crystal & space group & theory & remark & result & expt. \\
\hline
Ba$_{2}$SrAl$_{2}$As$_{4}$ & C2/m & r2SCAN & - & density 4.650 g/cm³; mean distance to the nearest neighbour 2.716 Å; lattice constant a 16.40 Å; lattice constant b 4.194 Å; lattice constant c 7.962 Å; β of the conventional cell 111.0 ° & - \\
RbMg2BO3Br2 & R32 & r2SCAN & - & density 2.693 g/cm³; mean distance to the nearest neighbour 1.983 Å; lattice constant a 4.976 Å; lattice constant c 30.42 Å; mean distance from the Mg site to its 3 nearest neighbours 1.953 Å & - \\
Hf2N2O & I4/mmm & r2SCAN & - & density 7.767 g/cm³; mean distance to the nearest neighbour 2.016 Å; lattice constant a 3.981 Å; mean distance from the Hf site to its 5 nearest neighbours 2.094 Å & - \\
SrCaZr$_{2}$N$_{4}$ & P4mm & HSE06 & - & density 4.629 g/cm³; mean distance to the nearest neighbour 2.142 Å; lattice constant a 3.997 Å; lattice constant c 8.224 Å; mean distance from the Zr site to its 5 nearest neighbours 2.125 Å & - \\
CSi$_{3}$ & Cm & r2SCAN & - & density 2.750 g/cm³; mean distance to the nearest neighbour 2.017 Å; lattice constant a 11.35 Å; lattice constant b 3.407 Å; lattice constant c 6.102 Å; β of the conventional cell 99.88 ° & - \\
Fe2Pd5Pt & I4/mmm & r2SCAN & - & density 12.07 g/cm³; mean distance to the nearest neighbour 2.724 Å; lattice constant a 5.448 Å; lattice constant c 7.775 Å; mean distance from Pt to its 12 nearest neighbours 2.732 Å; mean distance from Pd to its 12 nearest neighbours 2.732 Å & - \\
NbWTiC$_{3}$ & Amm2 & r2SCAN & - & density 9.128 g/cm³; mean distance to the nearest neighbour 2.206 Å; lattice constant a 2.814 Å; lattice constant b 2.985 Å; lattice constant c 15.62 Å; mean distance from the Ti site to its 6 nearest neighbours 2.240 Å & - \\
YSn$_{2}$N$_{3}$ & P$\bar{3}$m1 & r2SCAN & - & density 7.073 g/cm³; mean distance to the nearest neighbour 2.416 Å; lattice constant a 3.451 Å; lattice constant c 8.385 Å; mean distance from the Sn site to its 6 nearest neighbours 2.448 Å & - \\
La2ScSn2 & Immm & r2SCAN & - & density 6.047 g/cm³; mean distance to the nearest neighbour 3.137 Å; lattice constant a 4.654 Å; lattice constant b 6.605 Å; lattice constant c 10.01 Å; mean distance from the Sn site to its 3 nearest neighbours 2.963 Å & - \\
CuAsSe & Pnma & r2SCAN & - & density 5.617 g/cm³; mean distance to the nearest neighbour 2.365 Å; lattice constant a 11.73 Å; lattice constant b 3.940 Å; lattice constant c 5.563 Å; mean distance from the Se site to its 4 nearest neighbours 2.402 Å & CuAsSe (Pbcn): density 5.5 g/cm³ (single crystal, measured density) \\
Sc2Zn & I4/mmm & r2SCAN & - & density 4.119 g/cm³; mean distance to the nearest neighbour 2.869 Å; lattice constant a 3.291 Å; lattice constant c 11.56 Å; mean distance from the Sc site to its 12 nearest neighbours 3.173 Å & - \\
HfTeH2 & R3m & r2SCAN & - & density 9.300 g/cm³; mean distance to the nearest neighbour 2.241 Å; lattice constant a 3.575 Å; lattice constant c 14.91 Å; mean distance from the Te site to its 14 nearest neighbours 3.065 Å & - \\
B$_{4}$P$_{2}$AsSb & Pmm2 & PBEsol & - & density 4.645 g/cm³; mean distance to the nearest neighbour 2.024 Å; lattice constant a 3.359 Å; lattice constant b 6.726 Å; lattice constant c 4.778 Å; mean distance from the B site to its 4 nearest neighbours 2.065 Å & - \\
In$_{2}$AlGaSe$_{4}$ & P1 & PBEsol & - & density 5.174 g/cm³; mean distance to the nearest neighbour 2.566 Å; lattice constant a 6.165 Å; lattice constant b 6.279 Å; lattice constant c 6.839 Å; mean distance from Al to its 4 nearest neighbours 2.413 Å & - \\
Nb$_{3}$MoW & Cmcm & r2SCAN & - & density 10.91 g/cm³; mean distance to the nearest neighbour 2.776 Å; lattice constant a 4.573 Å; lattice constant b 16.25 Å; lattice constant c 4.573 Å; mean distance from Mo to its 8 nearest neighbours 2.788 Å & - \\
BiGaF$_{6}$ & R$\bar{3}$ & PBEsol & doubtful & density 5.331 g/cm³; lattice constant a 5.419 Å & - \\
Ge3SSe2 & C2/m & r2SCAN & - & density 5.290 g/cm³; mean distance to the nearest neighbour 2.740 Å; lattice constant a 20.36 Å; lattice constant b 3.923 Å; lattice constant c 6.800 Å; β of the conventional cell 109.5 ° & - \\
LiCdCl$_{3}$ & Pm$\bar{3}$m & PBEsol & - & density 2.795 g/cm³; mean distance to the nearest neighbour 2.771 Å; lattice constant a 5.118 Å; mean distance from the Li site to its 12 nearest neighbours 3.619 Å & - \\
In$_{3}$Al$_{2}$Sb$_{2}$As$_{3}$ & R3m & r2SCAN & - & density 4.999 g/cm³; mean distance to the nearest neighbour 2.597 Å; lattice constant a 4.331 Å; lattice constant c 53.16 Å; mean distance from the Sb site to its 4 nearest neighbours 2.713 Å & - \\
Ca$_{2}$InIO$_{6}$ & R3 & HSE06 & - & density 4.486 g/cm³; mean distance to the nearest neighbour 2.027 Å; lattice constant a 5.725 Å; lattice constant c 16.35 Å; mean distance from the In site to its 3 nearest neighbours 2.422 Å & - \\
Y$_{2}$Br$_{4}$ICl & Cm & HSE06+D3 & - & density 3.681 g/cm³; mean distance to the nearest neighbour 2.765 Å; lattice constant a 7.179 Å; lattice constant b 12.43 Å; lattice constant c 7.127 Å; β of the conventional cell 110.7 ° & - \\
Zr2CuGe & P4/mmm & r2SCAN & - & density 7.407 g/cm³; mean distance to the nearest neighbour 2.878 Å; lattice constant a 4.361 Å; lattice constant c 3.756 Å; mean distance from the Zr site to its 12 nearest neighbours 2.946 Å & - \\
Ag₂CuSbO₄ & P1 & PBEsol & - & density 6.814 g/cm³; mean distance to the nearest neighbour 2.006 Å; lattice constant a 4.978 Å; lattice constant b 5.126 Å; lattice constant c 5.410 Å; mean distance from the Sb site to its 4 nearest neighbours 1.926 Å & - \\
cubic perovskite PbTiO$_{3}$ & - & r2SCAN & - & density 8.259 g/cm³; mean distance to the nearest neighbour 2.131 Å; lattice constant a 3.935 Å; mean distance from the Ti site to its 6 nearest neighbours 1.968 Å & a = 3.96 Å (cubic perovskite); PbTiO3 (perovskite, P4mm): density 8.014 g/cm³ (from unit-cell volume) \\
CGe & Pmm2 & r2SCAN & - & density 5.732 g/cm³; mean distance to the nearest neighbour 1.937 Å; lattice constant a 3.229 Å; lattice constant b 3.238 Å; lattice constant c 9.383 Å; mean distance from the C site to its 4 nearest neighbours 1.940 Å & - \\
Ge$_{8}$SSe$_{3}$Te$_{4}$ & R$\bar{3}$m & r2SCAN & - & density 5.849 g/cm³; mean distance to the nearest neighbour 2.845 Å; lattice constant a 8.191 Å; lattice constant c 19.94 Å; mean distance from the Ge site to its 6 nearest neighbours 2.892 Å & - \\
Ti$_{3}$CuAl$_{2}$ & P3m1 & r2SCAN & - & density 4.540 g/cm³; mean distance to the nearest neighbour 2.733 Å; lattice constant a 2.894 Å; lattice constant c 13.17 Å; mean distance from the Ti site to its 12 nearest neighbours 2.827 Å & - \\
HfTa$_{2}$C$_{3}$ & P$\bar{3}$m1 & r2SCAN & - & density 11.79 g/cm³; mean distance to the nearest neighbour 2.157 Å; lattice constant a 3.736 Å; lattice constant c 13.43 Å; mean distance from the Ta site to its 4 nearest neighbours 2.168 Å & - \\
Hf$_{2}$SSe$_{2}$Te & P3m1 & r2SCAN+rVV10 & - & density 7.233 g/cm³; mean distance to the nearest neighbour 2.662 Å; lattice constant a 3.769 Å; lattice constant c 12.59 Å; mean distance from the Hf site to its 6 nearest neighbours 2.691 Å & - \\
Na₂ThBr₃Cl₃ & P31m & r2SCAN+D3(BJ) & - & density 3.761 g/cm³; mean distance to the nearest neighbour 2.771 Å; lattice constant a 7.206 Å; lattice constant c 6.126 Å; mean distance from Br to its 3 nearest neighbours 2.926 Å; mean distance from Cl to its 3 nearest neighbours 2.766 Å & - \\
GaIn$_{3}$N$_{4}$ & Pmn2$_{1}$ & r2SCAN & - & density 6.770 g/cm³; mean distance to the nearest neighbour 2.027 Å; lattice constant a 6.905 Å; lattice constant b 5.981 Å; lattice constant c 5.586 Å; mean distance from In to its 4 nearest neighbours 2.162 Å & - \\
Ba2CaS3 & Immm & PBEsol & - & density 3.956 g/cm³; mean distance to the nearest neighbour 2.981 Å; lattice constant a 4.292 Å; lattice constant b 6.175 Å; lattice constant c 13.01 Å; mean distance from the Ca site to its 6 nearest neighbours 2.961 Å & - \\